DFT results

compound; symmetry; system; functional; remark; result
TiB2; P6/mmm, #191; cleavage along the (10-10) plane, AlB2 prototype, cleavage through the 0.87 Å interlayer gap, complementary B and Ti terminations; r²SCAN; r2SCAN probably overstates the clean faces' magnetism; "decohesion stress at 0.15 Å opening without atomic relaxation 38.6 GPa; decohesion stress at 0.3 Å opening without atomic relaxation 58.5 GPa; decohesion stress at 0.45 Å opening without atomic relaxation 66.5 GPa; decohesion stress at 0.53 Å opening without atomic relaxation 67.4 GPa; decohesion stress at 0.6 Å opening without atomic relaxation 66.9 GPa; decohesion stress at 0.8 Å opening without atomic relaxation 60.8 GPa"
CH3OH(ads) → CH3O(ads) + H(ads) on Al-terminated NiAl(100); -; -; r²SCAN+rVV10//rev-vdW-DF2; not checked against measurements; energy change of the surface reaction, each species adsorbed on its own -1.54 eV
an O vacancy near the interface of SiO2 on Si0.5Ge0.5(001) strained to Si; -; 2.0 Å into the amorphous SiO2 from interface 1, total charge 0, reaction: Si-Si + HF → Si-F + H-Si; HISS; "one path at one site in one model; an end point may not be fully relaxed; more than one step, with one saddle converged; not checked against measurements"; relative energy of the transition state (zero: separated neutral site and HF gas molecule) 1.13 eV
reaction cyclo[CH(CH3)CH2N(CH3)2SiHO]* → SiHOCH(CH2N(CH3)2)(CH3)* on Ni(111); -; -; harmonic transition-state theory on rev-vdW-DF2; "this method missed its lab check on barriers; only an estimate, as no saddle converged"; "log₁₀ of the forward rate constant kf (s⁻¹) at 200 °C 8.7; log₁₀ of the forward rate constant kf (s⁻¹) at 300 °C 9.5; log₁₀ of the forward rate constant kf (s⁻¹) at 400 °C 10.0; log10(k_rev/s⁻¹) at 300 °C 12.5"
I atom adsorbed on Ru(0001) at a C2H5 precoverage of 4.9 nm⁻²; -; supercell area of 1.02 nm²; r²SCAN+rVV10//rev-vdW-DF2; "the same calculation in rev-vdW-DF2 missed its lab check on clean surfaces; the layer has a lower arrangement that the search missed; the search may have missed a lower arrangement of the layer"; "binding energy to the surface (negative if bound) -3.61 eV; E_ads − E_ads(clean surface), positive if weaker 0.30 eV"
bare Co(0001); -; "band of the Co-S stretch of S bonded to C and three Co (mixed with the motion of the slab's own bonds; the lower in wavenumber of 2 such; one mode per cell) at the reacting site after the step EtSH → SEt* + H* (EtSH dissociates at a bond to H), 0.8 nm² cell"; r²SCAN+rVV10; "not checked against measurements; the product may have lower forms"; out-of-plane IR intensity per cell 0.0 km/mol
single interstitial Ir atom in a-Nb2O5; -; charge state q = +3, electron chemical potential at midgap, average over the cells' most stable sites; r²SCAN+rVV10 on r²SCAN geometries; "not checked against measurements; a learned potential made the glass; the glass settled further in some cells"; "E_sol (ref. bulk Ir) 0.44 eV; solution energy relative to a free Ir atom -7.14 eV"
CH3CH2OH on C6H6/Mo(110) at a precoverage of 1.7 C6H6/nm²; -; supercell area of 1.75 nm²; RPBE//rev-vdW-DF2; "the same calculation in rev-vdW-DF2 missed its lab check on clean surfaces; the clean surface's cell may differ in width"; E_ads − E_ads(clean surface), positive if weaker 0.36 eV
diamond cubic Si; Fd-3m, #227; N(i)–Ge(Si) center, overall spin moment 0 μB when the defect charge is +1, 1 μB when it is 0; r²SCAN; -; "mass-weighted displacement ΔQ between charge states +1 and 0 2.20 amu^½ Å; maximum atomic displacement between charge states +1 and 0 0.39 Å"
non-crystalline Ga-Zn oxide of metal composition Ga:Zn = 1:2; -; "Zn atom (neighbours O at 1.94, 2.03, 2.04 and 2.47 Å; H at 1.60 Å; nearest metal Zn at 2.92 Å; 1.6 Å from the defect) at interstitial H (charge -1; as H on metal; nearest metals Zn at 1.6 Å, Zn at 2.0 Å, Zn at 2.4 Å, Ga at 2.5 Å and Ga at 2.9 Å)"; LAK ΔSCF on r²SCAN geometries; "not checked against measurements; a learned potential made the glass; usually not the lowest form at this charge; includes a lasting rearrangement of the glass; without the cell's charged background, about 0.2 eV higher per unit of positive charge"; Zn 2p binding energy relative to the average for zinc in the defect-free film -0.12 eV
Ta4N3; I4/mmm, #139; interstitial zinc (Zn(i)) diffusion, vacancy-ordered B1 superstructure; RPBE on r²SCAN geometries; "not checked against measurements; a lower path may be missing"; "activation energy for migration within the (001) plane 3.86 eV; upper bound on the barrier to 3D long-range migration, Em 4.33 eV; highest saddle-point energy along the Zn diffusion path relative to bulk Zn 8.21 eV"
a-In–Ga–Zn–O with cation ratio In:Ga:Zn = 1:3:6; -; "O atom (neighbours Zn at 1.94 Å (which has 3 O), Ga at 1.94 Å (4 O), Ga at 1.97 Å (4 O), Zn at 2.37 Å (4 O); 2.0 Å from the defect) at an O vacancy (charge +2; the missing O was bonded to 2 Ga and 1 Zn; nearest metals Ga at 1.6 Å, Ga at 2.0 Å, Zn at 2.4 Å, Ga at 3.3 Å and Zn at 3.3 Å)"; r²SCAN with a full core hole; "such values missed their lab check; a learned potential made the glass; includes a lasting rearrangement of the glass"; "E_onset(with defect) − E_onset(without defect) for the same atom's O K-edge absorption 0.13 eV; ΔE_centroid (O K-edge XAS, relative to the same atom without the defect) -0.78 eV"